Compound; Space group; Theory; Mean electron mass [electron masses]
CdMnS2; Cm; PBEsol; 0.25